First-principles data

According to PBEsol, cubic zinc gallium oxide (ZnGa2O4) in Fd-3m (on the lattice of ZnAl2O4) has a ⟨dNN⟩ of 1.911 Å and an avg. NN distance at the Ga site (6 neighbors) of 1.944 Å.
According to PBE+D3(BJ), monoclinic S3Se5Ti3W in Pm (+2.25% biaxial strain in the (001) plane, other dimensions held) has a ⟨dNN⟩ of 2.473 Å, a shortest bond length from S to its first coordination sphere of 2.404 Å and a d_max from S to its first coordination shell of 2.489 Å.
According to PBE, stannite AZTS (+5.4% shear strain between [110] and [001]) has a ⟨dNN⟩ of 2.434 Å, a shortest bond length from Sn to its first coordination sphere of 2.448 Å and a d_max from Sn to its first coordination shell of 2.468 Å.
At the PBEsol level, orthorhombic CHf2N3SiTi3 in Imm2 (on the lattice of Hf2Zr3SiCN3) shows a ⟨dNN⟩ of 2.169 Å and an avg. NN distance at the Ti site (6 neighbors) of 2.379 Å.
According to PBE, monoclinic GeNiPt7Si7 in Pm (+2.4% uniaxial strain along [010], other dimensions held) has a ⟨dNN⟩ of 2.420 Å, a shortest bond length from Si to its first coordination sphere of 2.371 Å and a d_max from Si to its first coordination shell of 2.982 Å.
According to PBEsol, tetragonal Ba2FeHgS4 in P4/mmm (+1% biaxial strain in the (110) plane, other dimensions held) has a ⟨dNN⟩ of 2.522 Å, a shortest bond length from S to its first coordination sphere of 2.282 Å and a d_max from S to its first coordination shell of 2.365 Å.
According to PBE, hexagonal trilithium arsenide (Li3As) in P63/mmc (on the lattice of Li3Sb) has a ⟨dNN⟩ of 2.733 Å and an avg. NN distance at the As site (11 neighbors) of 2.899 Å.
According to PBEsol, a sheet of BN (+1.6% biaxial strain in its plane) has a ⟨dNN⟩ of 1.469 Å, a thickness excluding van der Waals radii of 0.000 Å, a shortest bond length from N to its first coordination sphere of 1.469 Å and a d_max from N to its first coordination shell of 1.469 Å.
At the PBE level, orthorhombic NiSiTi in Pnma (+2% biaxial strain in the (001) plane, other dimensions held) shows a ⟨dNN⟩ of 2.433 Å, a shortest bond length from Ni to its first coordination sphere of 2.334 Å and a d_max from Ni to its first coordination shell of 2.965 Å.
At the PBE+D3(BJ) level, hexagonal ReSe4Ti in P-6m2 (on the lattice of WReSe4) shows a ⟨dNN⟩ of 2.522 Å and an avg. NN distance at the Ti site (6 neighbors) of 2.521 Å.
At the PBE level, LuGa3 in Pm-3m (+4.5% uniaxial strain along [111], other dimensions held) shows a ⟨dNN⟩ of 2.980 Å, a shortest bond length from Ga to its first coordination sphere of 2.980 Å and a d_max from Ga to its first coordination shell of 3.070 Å.
At the PBEsol level, orthorhombic MoNW in Imma (+3% shear strain between [100] and [001]) shows a ⟨dNN⟩ of 2.103 Å, a shortest bond length from W to its first coordination sphere of 2.099 Å and a d_max from W to its first coordination shell of 2.112 Å.
According to LDA, orthorhombic barium metatitanate (BaTiO3) in Amm2 (+3% biaxial strain in the (001) plane, other dimensions held) has a ⟨dNN⟩ of 2.064 Å, a shortest bond length from O to its first coordination sphere of 1.854 Å and a d_max from O to its first coordination shell of 2.179 Å.
At the rev-vdW-DF2 level, monoclinic ordered SnS0.75Se1.25 in Cm (-4.5% biaxial strain in the (010) plane, other dimensions held) shows a ⟨dNN⟩ of 2.608 Å, a shortest bond length from S to its first coordination sphere of 2.555 Å and a d_max from S to its first coordination shell of 2.627 Å.
At the r²SCAN level, rutile iron difluoride in P42/mnm (on the lattice of MnF2) shows a ⟨dNN⟩ of 2.035 Å and an avg. NN distance at the Fe site (6 neighbors) of 2.122 Å.
At the PBEsol level, cubic thulium monoarsenide (TmAs) in Fm-3m (on the lattice of TmSb) shows a ⟨dNN⟩ of 3.058 Å and an avg. NN distance at the As site (6 neighbors) of 3.058 Å.
According to PBEsol, tetragonal As2Ni4Ti in P42/mnm (+3% uniaxial strain along [110], other dimensions held) has a ⟨dNN⟩ of 2.382 Å, a shortest bond length from Ni to its first coordination sphere of 2.304 Å and a d_max from Ni to its first coordination shell of 2.588 Å.
At the r²SCAN level, hexagonal BaO9Si3Ti in P-6c2 (+1% biaxial strain in the (10-10) plane, other dimensions held) shows a ⟨dNN⟩ of 1.730 Å, a shortest bond length from Ba to its first coordination sphere of 2.797 Å and a d_max from Ba to its first coordination shell of 2.813 Å.
At the PBEsol level, ScInGa2O6 in R3 (+2.25% biaxial strain in the (0001) plane, other dimensions held) shows a ⟨dNN⟩ of 1.998 Å, a shortest bond length from O to its first coordination sphere of 1.963 Å and a d_max from O to its first coordination shell of 2.266 Å.
According to PBEsol, monoclinic Ag3CuNi2Sn2 in Pm (+2% biaxial strain in the (001) plane, other dimensions held) has a ⟨dNN⟩ of 2.655 Å, a shortest bond length from Ni to its first coordination sphere of 2.551 Å and a d_max from Ni to its first coordination shell of 3.059 Å.
At the PBE level, a 2D sheet of tantalum(IV) selenide (TaSe2) (on the lattice of MoSe2) shows a ⟨dNN⟩ of 2.581 Å, a thickness excluding van der Waals radii of 3.460 Å and an avg. NN distance at the Ta site (6 neighbors) of 2.581 Å.
At the PBEsol level, rhombohedral C5CrTa4 in R-3m (-1.5% biaxial strain in the (10-10) plane, other dimensions held) shows a ⟨dNN⟩ of 2.147 Å, a shortest bond length from C to its first coordination sphere of 2.070 Å and a d_max from C to its first coordination shell of 2.223 Å.
According to PBEsol, orthorhombic Co3PdSi8 in Cmmm (on the lattice of Co3NiSi8) has a ⟨dNN⟩ of 2.264 Å and an avg. NN distance at the Pd site (8 neighbors) of 2.405 Å.
According to r²SCAN, orthorhombic Al2LaO6Sc in Imm2 (+1.5% uniaxial strain along [001], other dimensions held) has a ⟨dNN⟩ of 1.970 Å, a shortest bond length from Al to its first coordination sphere of 1.874 Å and a d_max from Al to its first coordination shell of 1.972 Å.